Simulation summary

| Compound | Space group | Method | Result |
|---|---|---|---|
| Sc4PdInGa2 | R-3m | DFT-r2SCAN | mean Bader effective charge QB of Sc 1.46 e; mean Bader effective charge QB of Pd -1.83 e; mean Bader effective charge QB of In -1.27 e; mean Bader effective charge QB of Ga -1.37 e |
| MnCr3Te8 | R-3m, rhombohedral | r²SCAN+rVV10 | total magnetic moment per atom 0.89 μ_B/atom |
| ScCu4Zn4 | I4/mmm | DFT-r2SCAN | electric field gradient Vzz at Sc -2.40 ×10²¹ V/m²; η of the EFG at Sc 0.00; unsigned quadrupole coupling constant (QCC) of Sc 12.8 MHz; highest-frequency Sc NQR line 2.73 MHz; electric field gradient Vzz at Cu -1.56 ×10²¹ V/m²; η of the EFG at Cu 0.27 |
| PrSF | P4/nmm, tetragonal | DFT-r2SCAN | bulk modulus K 105 GPa |